DFT results

With r²SCAN, we obtain for orthorhombic CrZn3Fe8O16 [No. 21] a magnetic moment of 1.29 Bohr magnetons per atom.

Calculations on KYCuO3 [Imm2] with SevenNet-0 (machine-learned potential) yield a lowest zone-centre optic mode frequency (negative when imaginary) of -171.2 1/cm.